1. ErVO4 (I41/a), interstitial Cl: the study of a defect in DD-RSH-CAM (with r2SCAN's lattice and size correction) (remark: 4f levels left out) DD-RSH-CAM donor ionization energy 2.26 eV, defect acceptor ionization energy EA − EV from DD-RSH-CAM 3.52 eV, DD-RSH-CAM depth of the defect's deepest level from the nearer band edge 2.26 eV